Simulation summary

Within ωB97M-V//ωB97X-D3(BJ), the gas-phase dissociative ionization e⁻ + Me2NNH2 → CH3NNH2⁺ + CH3 + 2 e⁻ (parent molecule: 1,1-dimethylhydrazine) is found to have a thermodynamic threshold energy at 0 K of 9.67 eV.
the electron-impact fragmentation of Ta(CF3)Cl4 gas into the positive ion TaCl4⁺ and the negative ion CF3⁻ was studied in B2GP-PLYP-D3(BJ)//ωB97X-D3(BJ) (remark: not checked against measurements), where its thermodynamic threshold energy at 0 K equals 7.55 eV.
Within r2SCAN-D4//ωB97X-D3(BJ), the gas-phase EI fragmentation AsO2I + e⁻ → [AsO2]⁺ + I + 2e⁻ (remark: not checked against measurements) is found to have a thermodynamic threshold energy at 0 K of 12.40 eV.
Within CCSD(T)//ωB97X-D3(BJ), the gas-phase dissociative ionization e⁻ + nBu → 1-C4H8⁺ + H + 2 e⁻ (parent molecule: butyl radical) (remark: not checked against measurements) is found to have a thermodynamic threshold energy at 0 K of 10.94 eV.
the gas-phase ion-pair formation e⁻ + CHF2CF2 → CHF2⁺ + CF2⁻ + e⁻ (parent molecule: 1,1,2,2-tetrafluoroethyl radical) was studied in PBE0-D3(BJ)//ωB97X-D3(BJ) (remark: not checked against measurements), where its thermodynamic threshold energy at 0 K equals 10.97 eV.
the gas-phase dissociative electron attachment e⁻ + AsH(OMe) → As(OMe)⁻ + H was studied in CCSD(T)//ωB97X-D3(BJ) (remark: not checked against measurements), where its thermodynamic threshold energy at 0 K equals 1.96 eV.
Within r2SCAN-D4//ωB97X-D3(BJ), the gas-phase ion-pair formation e⁻ + MnBr(CO)2 → Mn(CO)2⁺ + Br⁻ + e⁻ (remark: not checked against measurements) is found to have a thermodynamic threshold energy at 0 K of 7.14 eV.
Within B2GP-PLYP-D3(BJ)//ωB97X-D3(BJ), the gas-phase ion-pair formation e⁻ + TiCpMe → TiCp⁺ + CH3⁻ + e⁻ (remark: not checked against measurements) is found to have a thermodynamic threshold energy at 0 K of 8.52 eV.
Within PBE0-D3(BJ)//ωB97X-D3(BJ), the formation of the MoCl4(AsH3)⁺/Cl⁻ ion pair in electron collisions with free MoCl5(AsH3) molecules (remark: not checked against measurements) is found to have a thermodynamic threshold energy at 0 K of 6.66 eV.
Within B2GP-PLYP-D3(BJ)//ωB97X-D3(BJ), dissociative electron attachment to gas-phase SeHCl yielding H⁻ and SeCl (remark: not checked against measurements) is found to have a thermodynamic threshold energy at 0 K of 2.40 eV.
Within PBE0-D3(BJ)//ωB97X-D3(BJ), the gas-phase ion-pair formation e⁻ + SrMe → Sr⁺ + CH3⁻ + e⁻ (remark: not checked against measurements) is found to have a thermodynamic threshold energy at 0 K of 7.22 eV.
Within r2SCAN-D4//ωB97X-D3(BJ), the formation of the InH2⁺/Br⁻ ion pair in electron collisions with free InH2Br molecules (remark: not checked against measurements) is found to have a thermodynamic threshold energy at 0 K of 7.15 eV.